Computed values

- LiVF6 [C2/m], +2.4% uniaxial strain along [001]: DFT (r2SCAN) mass density 2.760 g/cm^3, average nearest-neighbor distance ⟨dNN⟩ 1.807 Å, shortest V–neighbor distance in the first coordination shell 1.779 Å, longest V bond length in the first coordination shell 1.780 Å
- Cu5 W1 [#155]: DFT-PBEsol lowest zone-center optical phonon frequency (negative if imaginary) 84.20 cm⁻¹